* As [Cmce], +1.5% uniaxial strain along [001]: DFT-LDA D(E) averaged from about 0.2 eV below to about 0.2 eV above EF 0.096 states/eV per atom, elastic strain energy 0.475 meV atom⁻¹, σ_uniaxial (tensile > 0) 0.486 GPa
* CaNdV2O5 [P4/mmm]: r²SCAN+rVV10 (remark: doubtful) D(E) averaged from about 0.2 eV below to about 0.2 eV above EF 0.589 states/eV per atom
* RuRhNiAl₃ [P4mm]: SCAN D(E) averaged from about 0.2 eV below to about 0.2 eV above EF 0.261 states/eV per atom
* MgRuAs₂ [R3m], using the MgRuP₂ cell parameters: DFT-LDA D(E) averaged from about 0.2 eV below to about 0.2 eV above EF 0.723 states/eV per atom, average Fermi velocity 4.130 10⁵ m/s
* TiTaCAl [R3m], uniaxial [112̄0] strain of -1.5%: GGA-PBE D(E) averaged from about 0.2 eV below to about 0.2 eV above EF 0.322 states/eV per atom, average Fermi velocity 3.609 10⁵ m/s, elastic strain energy 3.038 meV atom⁻¹, σ_uniaxial (tensile > 0) -4.481 GPa
* BaCuSnO4 [I4mm], at 8 GPa: r²SCAN (remark: doubtful) D(E) averaged from about 0.2 eV below to about 0.2 eV above EF 0.115 states/eV per atom
* α-Sr₂VO₄: GGA-PBEsol D(E) averaged from about 0.2 eV below to about 0.2 eV above EF 0.322 states/eV per atom, spin polarization near the Fermi level 81.90 %, maximum atom-resolved spin moment 0.740 Bohr magnetons
* VS₂ (vanadium disulfide), sheet: GGA-PBEsol D(E) averaged from about 0.2 eV below to about 0.2 eV above EF 0.434 states/eV per atom, spin polarization near the Fermi level -11.05 %, maximum atom-resolved spin moment 0.994 Bohr magnetons
* TaNbV₂N₄ [Pmm2], (001) biaxial strain, ε = +3%: PBE+SOC D(E) averaged from about 0.2 eV below to about 0.2 eV above EF 0.103 states/eV per atom
* TiPtAl2 [Fm-3m], +1% uniaxial strain along [110], other dimensions held: GGA-PBE D(E) averaged from about 0.2 eV below to about 0.2 eV above EF 0.686 states/eV per atom, average Fermi velocity 2.895 10⁵ m/s, spin polarization near the Fermi level 63.73 %, maximum atom-resolved spin moment 1.327 Bohr magnetons, elastic strain energy 1.081 meV atom⁻¹, σ_uniaxial (tensile > 0) 2.166 GPa
* LaBiN₂Br₂ [Pmm2]: PBE+D3(BJ) (remark: doubtful) D(E) averaged from about 0.2 eV below to about 0.2 eV above EF 0.420 states/eV per atom
* TaWMo2 [P2/m]: GGA-PBEsol D(E) averaged from about 0.2 eV below to about 0.2 eV above EF 0.413 states/eV per atom, average Fermi velocity 7.367 10⁵ m/s
* LaYCu₂Sb₄ [P4mm], uniaxial [100] strain of -1.2%: GGA-PBEsol D(E) averaged from about 0.2 eV below to about 0.2 eV above EF 0.293 states/eV per atom, elastic strain energy 1.007 meV atom⁻¹, σ_uniaxial (tensile > 0) -1.200 GPa
* HfZr₂N₃ [P3̄m1]: r²SCAN D(E) averaged from about 0.2 eV below to about 0.2 eV above EF 0.300 states/eV per atom
* FePd (iron palladium) [Pm3̄m]: GGA-PBEsol (remark: not the ground state) D(E) averaged from about 0.2 eV below to about 0.2 eV above EF 1.441 states/eV per atom, average Fermi velocity 2.739 10⁵ m/s, spin polarization near the Fermi level -85.58 %, maximum atom-resolved spin moment 2.991 Bohr magnetons; vs experiment: FePd (CuAu (L1_0) type, ordered, P4/mmm): ordered moment 2.9 μB (for Fe, extrapolated to 0 K, neutron diffraction and magnetization)
* cubic SRO: TPSS (remark: not the ground state) D(E) averaged from about 0.2 eV below to about 0.2 eV above EF 0.316 states/eV per atom, spin polarization near the Fermi level -33.90 %, maximum atom-resolved spin moment 1.423 Bohr magnetons; vs experiment: SrRuO3 (perovskite, Pnma): ordered moment 1.4 μB (for Ru, neutron diffraction)
* TiNbC2 [R-3m]: revPBE D(E) averaged from about 0.2 eV below to about 0.2 eV above EF 0.325 states/eV per atom, average Fermi velocity 6.048 10⁵ m/s
* PdAu₃Sn [P3m1]: SCAN D(E) averaged from about 0.2 eV below to about 0.2 eV above EF 0.402 states/eV per atom
* CeRu₂Si₂ [I4/mmm], (001) biaxial strain, ε = -1%: RPBE (remark: doubtful) D(E) averaged from about 0.2 eV below to about 0.2 eV above EF 1.142 states/eV per atom
* In₂NSe [R3̄m]: PBEsol+SOC D(E) averaged from about 0.2 eV below to about 0.2 eV above EF 0.249 states/eV per atom, average Fermi velocity 9.371 10⁵ m/s
* NiMo [Pm-3m]: PW91 D(E) averaged from about 0.2 eV below to about 0.2 eV above EF 1.605 states/eV per atom, average Fermi velocity 3.263 10⁵ m/s
* NaTlIn₂C₂ [P6̄m2]: r²SCAN D(E) averaged from about 0.2 eV below to about 0.2 eV above EF 0.237 states/eV per atom
* ordered Hf₀.₅Ti₀.₅Si₂ [Amm2], uniaxially strained by +1.5% along [100], zero transverse strain: GGA-PBE D(E) averaged from about 0.2 eV below to about 0.2 eV above EF 0.244 states/eV per atom, elastic strain energy 2.933 meV atom⁻¹, σ_uniaxial (tensile > 0) 4.167 GPa
* ordered EuS₀.₅Te₀.₅ [P4/mmm]: GGA-PBEsol (remark: doubtful) D(E) averaged from about 0.2 eV below to about 0.2 eV above EF 0.487 states/eV per atom, spin polarization near the Fermi level 86.29 %
* ZnIn2 [I4/mcm], +1.6% uniaxial strain along [001]: AM05 D(E) averaged from about 0.2 eV below to about 0.2 eV above EF 0.357 states/eV per atom
* V₂NbTa₂C₅ [Immm], uniaxial [010] strain of +2.4%: GGA-PBE D(E) averaged from about 0.2 eV below to about 0.2 eV above EF 0.472 states/eV per atom, elastic strain energy 10.61 meV atom⁻¹, σ_uniaxial (tensile > 0) 13.59 GPa
* InGaNAs [P3m1]: PBE+D3(BJ) D(E) averaged from about 0.2 eV below to about 0.2 eV above EF 0.101 states/eV per atom
* TaCoAl [Cmmm], at 1.5 GPa: GGA-PBEsol D(E) averaged from about 0.2 eV below to about 0.2 eV above EF 0.783 states/eV per atom
* NiAuSi₄ [P4/mmm], at p = 3 GPa: GGA-PBEsol (remark: doubtful) D(E) averaged from about 0.2 eV below to about 0.2 eV above EF 0.368 states/eV per atom
* ordered Sn₀.₅Ge₀.₅Te₂, sheet: DFT-LDA D(E) averaged from about 0.2 eV below to about 0.2 eV above EF 0.639 states/eV per atom
* RuRhAl [P3m1]: RPBE D(E) averaged from about 0.2 eV below to about 0.2 eV above EF 0.688 states/eV per atom, average Fermi velocity 3.828 10⁵ m/s
* MoFe2B4 [Immm]: r²SCAN D(E) averaged from about 0.2 eV below to about 0.2 eV above EF 0.406 states/eV per atom, spin polarization near the Fermi level -44.67 %, maximum atom-resolved spin moment 1.186 Bohr magnetons